DFT results

With LAK on r2SCAN geometries, we obtain for an O atom (bonded to 1 In and 2 Ga at 1.87 to 2.10 Å) in non-crystalline In–Ga–Zn oxide with [In]:[Ga]:[Zn] = 1:4:1 (quenched, defect-free, sample ID 8) (remark: such values missed their lab check; a learned potential made the glass) a quadrupole coupling C_Q of ¹⁷O of 2.98 MHz.